m-Hf0.5Zr0.5O2 (101) slab in vacuum (P21/c, 3 cation layers), Hf and Zr in alternate planes, bare
functional: r2SCAN+rVV10
remark: not checked against measurements; the film left that phase as it relaxed, and what it became depends on the search; the k-mesh can miss a band edge
ionization potential (IP) at the face with the higher vacuum level: 8.14 eV
IP (surface with the lower vacuum level): 8.08 eV
EEA on the high-vacuum-level side of the film: 3.67 eV
electron affinity χ at the face with the lower vacuum level: 3.61 eV
calculated energy gap (counting any surface states): 4.47 eV